r2SCAN molecular dynamics gives the recoil ejection of HfBr2 from the surface of (1̄11) facet of monoclinic HfO₂, bare before replacement of O by 2 Br at 3.1 nm⁻² (30.62 eV recoil along the outward surface normal applied to HfBr₂ as a unit, bridging ligands included, 4 Hf-O and 3 Br-Hf surface bonds, Hf 2.50 Å beneath the topmost atom, 1.31 nm² supercell, T = 0 K, single MD trajectory, fragment taken as the kicked atoms with any ligands carried along, less any that detached) a retarding force on the leaving fragment at 114 fs of 5.47 eV/Å, a retarding force on the leaving fragment at 137.74 fs of 2.87 eV/Å, a retarding force on the leaving fragment at 168.04 fs of -2.23 eV/Å, a retarding force on the leaving fragment at 197.65 fs of 3.53 eV/Å, a retarding force on the leaving fragment at 233.07 fs of 3.01 eV/Å and a retarding force on the leaving fragment at 271.27 fs of 2.59 eV/Å.